[RPBE//rev-vdW-DF2] the reaction SiH3Br* → SiH3* + Br* on Si-terminated TaSi2(10-12) (remark: it probably has a faster way to split): ETS − E(gas-phase reactant) = 0.72 eV
[harmonic transition-state theory on rev-vdW-DF2] reaction Ru(chd)(CO)3* + O* → Ru(CO)3* + cyclo[CH(O)CH2CH2CHCHCH]* on Ru(0001) precovered with 5.0 O per nm², 1.59 nm² cell, chd: 1,3-cyclohexadiene (remark: this method missed its lab check on clean surfaces' barriers; the layer rearranges into a higher form than its reference, and a lower one may exist; only an estimate, as no saddle converged; may be too fast, as any rise to the separated fragments isn't counted): log10 of the forward rate constant in s⁻¹ at 200 °C, per site at unit coverages = -15.4, log10 of the forward rate constant in s⁻¹ at 300 °C, per site at unit coverages = -10.3, log10 of the forward rate constant in s⁻¹ at 400 °C, per site at unit coverages = -6.7
[B2GP-PLYP-D3(BJ)//ωB97X-D3(BJ)] gas-phase ion-pair formation e⁻ + BMeF → BF⁺ + CH3⁻ + e⁻ (remark: not checked against measurements): thermochemical reaction threshold ΔE(0 K) = 13.10 eV
[DFT (PBEsol)] W (Im-3m), step edge parallel to [001] between (110) terraces, non-reconstructed, one atomic layer in height (remark: the same calculation in r2SCAN+rVV10 missed its lab check): step energy ratio β/β_[1-11] (per unit length) = 1.42, step formation energy β per unit length extrapolated to infinite terrace width from 4.5–13.4 Å wide terraces = 300.9 meV/Å
[r2SCAN meta-GGA] CaF2 (Fm-3m), substitutional La impurity at the Ca site (La_Ca), lowest-energy structure taken separately for each charge (remark: not checked against measurements): triply degenerate eigenvalue of the elastic dipole tensor (q = +1, EF = Ev, > 0 for dilatation of the crystal) = 5.9 eV
[harmonic transition-state theory on RPBE//rev-vdW-DF2] H transfer from adsorbed Mo(N(CH3)2)4 to the surface to form Mo(CH3NCH2)(N(CH3)2)3* + H* on Mo(110) already covered with 9.1 C atoms/nm², surface cell area 1.75 nm² (remark: the surface itself rearranges; the layer rearranges into a lower form than its reference; the layer has a lower arrangement that the search missed; counts from the reactant's rearranged layer; may include a further rebuilding of the surface): base-10 logarithm of the per-site reverse rate constant in s⁻¹ at 300 °C and unit coverages = -6.6
[DFT (PBEsol)] Co (Fm-3m), S on Co's site: on-site magnetic moment of the solute = 0.1 μB, defect-induced change in total magnetic moment = -2.5 μB
[LC-ωPBE-D3(BJ)/SMD//B3LYP-D4 with no outer waters] [Ga(H2O)6]^3+ + C2H2N3^- <=> [Ga(C2H3N3)(OH)(H2O)4]^2+ + H2O (aqueous), ligand, in any protonation state: 1,2,4-triazole (remark: the same calculation in ωB97M-V/SMD missed its lab check; the method's mean absolute error on like measurements is 8.8 log units): log10 of the stability constant at 25 °C = 21.5
[PBEsol + dilute-defect thermodynamics] ZrSi2 (Cmcm), Si-rich by 0.2 at.% (remark: the same calculation in r2SCAN missed its lab check on diffusion in compounds): apparent activation energy for a-axis diffusion by the Si vacancy mechanism at 300 °C, vacancy formation plus migration = 3.06 eV, total effective diffusion barrier (formation + migration) for Si_i along [100] at 300 °C = 3.22 eV
[r²SCAN-D4/SMD//B3LYP-D4] the aqueous cleavage of the In-N bond of [In(OH)3-NH2]⁻ (a cluster model of InN in an alkali) by water, 3 further explicit waters, in pure water, hydrolysis (remark: this method missed its lab check; the metal has fewer neighbors than in many solids, so may react far more easily than its film; the metal may hold too few waters; ωB97M-V's barriers on metals are below measured ones): Gibbs free energy barrier at 25 °C (largest rise from the reactants or any preceding minimum) = 31.9 kJ mol⁻¹, log10 of the reaction rate per bond in 1/s from the Eyring equation for pure water at 25 °C = 7.2
[r²SCAN on HSE06 geometries] alpha-quartz SiO2, B-H pair (B_Si–H_i), charge -1, spin 1/2, about C1 symmetry, nucleus: O with 2 Si at 1.61 Å, 2.43 Å from the atom with the most spin (remark: this charge is never the stable one): oxygen-17 quadrupole coupling constant (QCC) = -5.21 MHz, site spin magnetisation (Voronoi-cell integration) = 0.021 electrons
[ωB97M-V//ωB97X-D3(BJ)] the gas-phase insertion SiCl(CH3)3 + SiCl2 → CH3Si(CH3)2SiCl3: Eckart tunnelling correction κ for the highest-energy TS at 100 °C = 1, Eckart tunnelling correction κ for the highest-energy TS at 200 °C = 1, Eckart tunnelling correction κ for the highest-energy TS at 300 °C = 1, Eckart tunnelling correction κ for the highest-energy TS at 400 °C = 1
[r²SCAN+rVV10] model native oxide of W: a-WO3, 4.1 OH nm⁻², inhibitor layer of butanethiol (bound by BuSH + OH* → C4H9S* + H2O), 1.46 nm² supercell (remark: this method missed its lab check on layers' densities and losses; one patch of a glass that a learned potential made; this layer may not form): differential adsorption reaction energy per molecule, 0 → 0.7 molecules/nm² (negative = exothermic) = -0.11 eV, differential adsorption reaction energy per molecule, 0.7 → 1.4 molecules/nm² (negative = exothermic) = 0.02 eV, differential adsorption reaction energy per molecule, 1.4 → 2 molecules/nm² (negative = exothermic) = 0.08 eV, differential adsorption reaction energy per molecule, 2 → 2.7 molecules/nm² (negative = exothermic) = 0.30 eV, differential adsorption reaction energy per molecule, 2.7 → 3.4 molecules/nm² (negative = exothermic) = 0.39 eV
[r²SCAN+rVV10] acetylacetone (enol) adsorbed on bare rutile TiO2(110), molecular adsorbate, areal density 0.87 nm⁻² (remark: at best metastable, as a reacted form is lower in r2SCAN+rVV10): net Bader charge of the adsorbate = 0.09 e, adsorbate-induced shift of the vacuum level = -1.40 eV
[PBEsol on r²SCAN+rVV10 geometries] unsupported (001) nanosheet comprising 6 cationic layers of orthorhombic Pca21-HfO2, polar axis c, 1×2 cell, with 2 × (OH⁻ added on the positive face and H⁺ added on the negative face), doped with 1 N for O and 1 F for O per 52 Å² cell, dopants in the middle layers (remark: not checked against measurements): solution energy (taking up HF and NH3 and giving off H2O) = 1.691 eV per N
[PBE0-D3(BJ)//ωB97X-D3(BJ)] the gas-phase dissociative ionization e⁻ + BF2I → BF2 + I⁺ + 2 e⁻ (remark: not checked against measurements): thermochemical reaction threshold ΔE(0 K) = 13.87 eV
[HSE06 on r²SCAN+rVV10 geometries] germanium-alloyed rutile TiO2 containing 1 Ge in place of Ti per 8 formula units, (110) film coherently strained to MoO2, space group Cm (remark: not checked against measurements; for one orientation of the dopants): calculated bandgap = 3.71 eV
[optB88-vdW//rev-vdW-DF2] dissociation of adsorbed CH3CC into adsorbed CH3 and C2 on the Al-terminated RuAl(100) surface (remark: not checked against measurements): ΔE_rxn (species adsorbed separately) = 0.14 eV
[LAK on r²SCAN geometries] amorphous InGaZnO4, O vacancy holding one H (charge 0; as H on metal; the missing O was bonded to 2 Ga and 1 Zn; nearest metals Zn at 1.8 Å, Ga at 1.9 Å, Ga at 1.9 Å, Zn at 3.2 Å and In at 3.3 Å) (remark: not checked against measurements; a learned potential made the glass; it may ionize in a larger cell; this form is never the stable one in HSE06): root-mean-square width of the entire electron spin resonance spectrum arising from indium, gallium and hydrogen hyperfine interactions = 138.0 mT, second-moment width √M2 of the full In, Ga and H ESR hyperfine envelope omitting the nucleus with the largest share of M2 = 22.8 mT, participation ratio P of the spin distribution (~170-atom cell, whole cell = 1) = 0.026
[LC-ωPBE-D3(BJ)/SMD//B3LYP-D4] aqueous cleavage of the Ge-O bond of Ge(OH)3-OSi(OH)3 (a cluster model of SiGe's oxide) by H2O2 (keeping its O-O bond), 1 M etchant, 3 more waters treated explicitly, associative channel (remark: this method missed its lab check): Gibbs free energy barrier at 25 °C (largest rise from the reactants or any preceding minimum) = 59.4 kJ mol⁻¹, log10 of the pseudo-first-order Eyring rate constant per bond in s⁻¹ at 25 °C and 1 mol/L etchant = 2.4
[rev-vdW-DF2] reaction TiF4* + SiCl3* → TiF3* + SiCl3F* on Si-terminated C49-TiSi2(021) (axes a < c < b) (remark: this method missed its lab check; the saddle is only one stage's, and another may be higher; DFT didn't follow the whole path): activation energy relative to the separately adsorbed reactants = 0.68 eV
[DFT-LDA] perovskite CaTiO3 with 6 Zr for Ti in 8 formula units, one quasi-random cell, stress-free, space group P21, pseudocubic axes a ≤ b ≤ c (remark: not checked against measurements; includes local shifts around the defects): site-averaged Ti polar displacement δa = 0.000 Å, mean polar off-centring of titanium along the b axis = 0.000 Å, mean polar displacement Δ_Ti along c = 0.108 Å
[optB88-vdW//rev-vdW-DF2] elementary step cyclo[CCHCHCHCH]* → cyclo[CCCHCHCH]* + H* on the Al/Ir-terminated IrAl(110) surface (remark: the same calculation in rev-vdW-DF2 missed its lab check): ETS − EIS, with the adsorbed reactant as initial state = 0.50 eV
[transition-state theory on ωB97M-V//r²SCAN+rVV10 with a CCSD(T) cluster correction] β-Si3N4(0001) terminated with 6.0 NH2/nm² and 6.0 NH/nm², etch step (*N)2SiF2 + H2(g) → (*N)SiHF2 + *NH (H2 breaking the Si-N back bond; once the site has reacted with 1 HF; the site also has a dative bond to *NH2), 1.50 nm² surface cell (remark: r2SCAN+rVV10 missed its lab check on barriers): log10 of the reaction rate per free site (s⁻¹) from the gas at 1 Torr and 25 °C = -28.5, log10 of the reaction rate per free site (s⁻¹) from the gas at 1 Torr and 250 °C = -14.8, log10 of the reaction rate per free site (s⁻¹) from the gas at 1 Torr and 600 °C = -7.5